Calculated properties

Ag6Mg5Sc in Immm by DFT-r2SCAN -> average volume per atom 18.4 A^3/atom
Mo2NbTa2Ti4 in P-1 by DFT-r2SCAN -> average volume per atom 16.9 A^3/atom
AgSrBr2Cl in P2_1/m by r2SCAN+rVV10 -> average volume per atom 28.4 A^3/atom
Ti6SnN in R-3m by DFT-r2SCAN -> average volume per atom 16.1 A^3/atom